Simulation summary

alpha-MgH$_{2}$, r2SCAN-optimized structure by QSGW with the vertex => theoretical energy gap 6.39 eV